Cd3Se2Te [P3m1], +3% biaxial strain in the (0001) plane, other dimensions held by SevenNet-0 (machine-learned potential) → lowest optical phonon at the zone centre (negative if imaginary) 19.84 cm⁻¹
Ti2WAl [Fm-3m, #225] by DFT (PBEsol) → resistivity at 300 K 37 μΩ cm
ordered Ta0.5Nb1.5Ni [Fmm2, #42] by DFT (LDA) → density of states within about 0.4 eV of the Fermi level 1.050 states/eV per atom
MgTiCu4 [Cmmm, #65] by PET-OMAD-S (machine-learned potential) → formation energy -0.1 eV/atom
LaYO3 [P-3m1, #164], at 2.5 GPa by DFT (r2SCAN) (remark: without LO-TO splitting) → highest zone-center phonon 558 cm-1
Sc3Ru2Pt [Cmmm, #65], at the lattice parameters of Sc3Ru2Ni by DFT (r2SCAN) → electron-phonon coupling constant λ 0.147, electrons' mean free path at 300 K 25.02 nm
Hg2InAlCl4 [Cm, #8] by DFT (r2SCAN) → bulk modulus 9 GPa
InAlPSb [P2221] by rev-vdW-DF2 (remark: doubtful: the gap is so narrow that the bands may be inverted) → hole mass (harmonic mean over directions) 0.089 m_e
Y3ZrO [Pm-3m, #221] by DFT (r2SCAN) → lattice constant a 4.843 Å, density 5.465 g/cm³, mean distance to the nearest neighbour 2.622 Å
LaAuSb2 [P4/nmm, #129] by mBEEF → density of states within about 0.2 eV of the Fermi level 0.264 states/eV per atom
Ba3Lu2O6 [I4/mmm, #139] by DFT (PBEsol) → hole mass (harmonic mean over directions) 1.700 m_e, shear modulus (Hill average) 41.07 GPa, Young's modulus (Hill average) 108.0 GPa, elastic constant C11 145.5 GPa, elastic constant C12 96.38 GPa
SrBaNBr [R-3m, #166] by PET-MAD-S 1.6+D3(BJ) (machine-learned potential) (remark: without LO-TO splitting) → highest zone-center phonon 420 cm-1
Hf3ZrTi2Au3Cu3 [Cmm2, #35] by DFT (PBEsol) (remark: without LO-TO splitting) → highest zone-center phonon 254 cm-1
Sr2ZnO2Br2 [C2/m, #12] by B3LYP+SOC → computed smallest direct gap 5.460 eV
Zr2RuZn2 [I4/mmm, #139] by DFT (PBEsol) → formation energy -0.3 eV/atom
TiAl [Fd-3m, #227] by r²SCAN+SOC → density of states within about 0.2 eV of the Fermi level 0.890 states/eV per atom, largest spin moment on one atom 1.082 μB, largest orbital moment on one atom, in size 0.010 μB